Computed values

In4GaP3Sb2 in F222 / HSE06 / calculated widest gap near the Fermi level 0.517 eV / calculated gap between filled and empty levels 0.517 eV
SrCaPI in R3m, #160, Cd dopant on a Ca site (Cd_Ca), 1 out of 7 / HSE06 / calculated widest gap near the Fermi level 2.365 eV / calculated gap between filled and empty levels 2.365 eV
(112̄0)-oriented BaAgZn₂ surface in R3̄m, #166, 4.5 Å thin film / optB88-vdW / work function 3.16 eV
VAu₃ in P6₃/mmc, #194 / MS-PBEl (remark: not the ground state) / calculated band gap 0.00 eV